* Ca1 Cs2 F4 in I4/mmm, (001) surface plane, 22.1 Å film: vdW-DF3-opt2 ionization potential 6.23 eV
* Ga2 Ir1 V1 Zr4 in I4/mmm: PBEsol cell volume per atom 17.8 A^3/atom